Calculated properties

formula; symmetry; case; theory; computed smallest valence-to-conduction band gap at the same k-point [eV]
W4S3Se5; P3m1; -1% biaxial strain in the (0001) plane; rev-vdW-DF2; 1.160
BN₂Sc; No. 160; at the lattice parameters of InBN₂; HSE06 hybrid DFT; 3.874